Calculated properties

## orthorhombic MgSiN2(100) covered by hexagonal MoC(11-20)
r2SCAN+rVV10 with HSE06 band edges results
remark: this method failed a lab check: a barrier's change between two metals on one substrate
n-type Schottky barrier: 2.59 eV
p-type Schottky barrier: 3.00 eV